Simulation summary

Task: estimate the DFT-HSE06 result for Mg2Cd2S2TeSe (Pm) (remark: doubtful: it includes the strain energy of another functional's geometry).
Answer: ΔH_mix relative to Cd₄S₂TeSe (Pm) and Mg₄S₂TeSe (Pm) 0.642 meV/atom